Calculated properties

According to DFT-r2SCAN, an interstitial iron atom in cubic aluminum antimonide (defect charge +1, spin magnetic moment 3 μ<sub>B</sub>) has an on-site force constant of Fe along the softest direction of 1.6 eV/Å², a Fe self-force constant in the principal direction of intermediate stiffness of 1.6 eV/Å² and an on-site force constant of Fe along the stiffest direction of 2.7 eV/Å².